Within DFT (LDA), Mn2Fe3Ge3 [R-3m] is found to have a magnetic moment per atom of 0.27 μB/atom.